Calculated properties

* triclinic Sc₃YS₈ (P1): optPBE-vdW computed bandgap 1.52 eV
* tetragonal PtSrGe₃ (I4mm), at p = 5 GPa: r2SCAN meta-GGA computed bandgap 0.00 eV; vs experiment: PtSrGe3 (BaNiSn3 type, I4mm) at ambient pressure: band gap = 0 eV (a metal, no gap)
* trigonal BaCsSbBr₆ (P312): HSE06 hybrid DFT computed bandgap 3.87 eV
* monoclinic ZrSnSi₂O₇ (C2), lattice parameters set to SnZrGe₂O₇ values: HSE06 hybrid DFT computed bandgap 4.23 eV
* In3Al3Sb2As4 (P3m1), -3% biaxial strain in the (11-20) plane: HSE06 hybrid DFT computed bandgap 0.91 eV
* trigonal AlSc₂N₃ (P3̄m1): HSE06 hybrid DFT computed bandgap 1.42 eV
* monoclinic Ga₂In₂AlAs₅ (Cm): DFT (PBEsol) computed bandgap 0.23 eV
* AlAs, +1.5% biaxial strain parallel to (110), zero out-of-plane strain: GW (G0W0 from HSE06) computed bandgap 2.29 eV; vs experiment: unstrained AlAs (F-43m): band gap = 2.16 eV (298 K)
* Mo2W5 (R-3m): HSE06 hybrid DFT computed bandgap 0.00 eV
* Si4GeSn3 (Cmm2), +4.5% biaxial strain in the (001) plane: TPSS computed bandgap 0.00 eV
* monoclinic TlMgI₃ (P2₁/m): DD-RSH-CAM computed bandgap 3.81 eV
* cubic Ir₂TaMg (Fm3̄m): HSE06 hybrid DFT computed bandgap 0.00 eV